Calculations on the reactant complex of the gas-phase oxidative addition Ru(tmm)(CO)2 + CH3OH → RuH(CH3O)(tmm)(CO)2 (singlet; tmm: trimethylenemethane) with ωB97M-V//ωB97X-D3(BJ) (remark: not checked against measurements) yield an enthalpy minus the summed enthalpies of the isolated reactants, all at 298 K of -80.0 kJ/mol. Calculations on Cu on Y's site in orthorhombic YF3 in Pnma with DD-RSH-CAM (remark: this charge state isn't settled) yield a nearest-neighbour Cu–F distance, charge state -1 of 1.92 Å, an off-center distance of the Cu dopant, charge state -1 of 0.80 Å, a nearest-neighbour Cu–F distance, charge state -2 of 2.32 Å, an off-center distance of the Cu dopant, charge state -2 of 0.26 Å, a nearest-neighbour Cu–F distance, charge state -4 of 2.17 Å and an off-center distance of the Cu dopant, charge state -4 of 1.14 Å. With CCSD(T)//ωB97X-D3(BJ), we obtain for gaseous P(SiH3)2 (name: bis(silyl)phosphorus) (remark: not checked against measurements) an ionisation energy (vertical) of 9.15 eV, an adiabatic ionization energy (rearranged cation) of 7.37 eV, an E(neutral) − E(anion) with both at the neutral equilibrium geometry of 2.12 eV, an adiabatic EA of 2.37 eV and an E(neutral) − E(anion) at the anion's equilibrium geometry of 2.62 eV. Calculations on the reaction Ru(acac)3(g) + 9 (CH3)2NNH2(g) → Ru(s) + 9 CH3NCH2(g) + 9 HCN(g) + 6 CO(g) + 39/2 H2(g) (acac: acetylacetonate) with ωB97M-V with measured sublimation enthalpies (remark: this method missed its lab check) yield a ΔHr at 298 K of 18.25 eV.